formula, theory, remark, result
YAlO3(001)–W(110) interface, r2SCAN+rVV10 with HSE06 band edges, -, φ_Bn 3.20 eV
PdCu3 contact to InP(110), r2SCAN with HSE06 band edges, this method failed its lab check, φ_Bn 0.39 eV; φ_Bp 0.95 eV
V3Sb contact to InAlP2(001), r2SCAN with HSE06 band edges, this method failed its lab check, φ_Bn 0.98 eV; φ_Bp 1.25 eV
Cmcm Zr3AlN(001) on a R-3m RbLuO2(0001) substrate, r2SCAN+rVV10 with HSE06 band edges, this method failed a lab check: a barrier's change between two metals on one substrate, φ_Bn 4.41 eV; φ_Bp 0.75 eV
Rh2Si contact to AlGaN2(000-1), r2SCAN with HSE06 band edges, this method failed its lab check, φ_Bn 2.02 eV; φ_Bp 2.16 eV
W(110) on BN(110) (zinc blende structure), r2SCAN+rVV10 with HSE06 band edges, -, φ_Bn 3.12 eV
P6_3/mmc C(0001) on a P4_2/mnm GeO2(100) substrate, r2SCAN+rVV10 with HSE06 band edges, this method failed a lab check: a barrier's change between two metals on one substrate, φ_Bn 0.00 eV; φ_Bp 3.75 eV
Pm-3m MgAg(100) on a P3_121 GeO2(10-11) substrate, r2SCAN+rVV10 with HSE06 band edges, this method failed a lab check: a barrier's change between two metals on one substrate, φ_Bn 0.23 eV; φ_Bp 5.21 eV